First-principles data

We ran PBE on CaSiF₆ in R3̄ and found that its theoretical smallest direct band-gap energy Eg,dir is 7.42 eV.
When Li₃TaS₄ in I4̄2m is calculated with r2SCANh, the theoretical band gap Eg is 3.8 eV.